Computed values

GGA-PBEsol run on AlInB2P4 (space group I-42m, #121) finished: polycrystalline shear wave velocity = 4.265 km/s, elastic-constant Debye temperature T_D = 553.0 K